First-principles data

amorphous phase of SiO₂, reaction Si-O + H2O → Si-OH + H-O of one molecule with one Si-O bond, attack on the Si of an SiO4 unit at one 1.61 Å bond chosen for a low saddle point, leaving O shared by 2 Si with a bridging angle of 132° by r2SCAN+rVV10 (remark: a learned potential made the glass; a higher saddle may lie on the way) -> ΔE_ZPE at the TS (vs. free gas + empty glass) 0.01 eV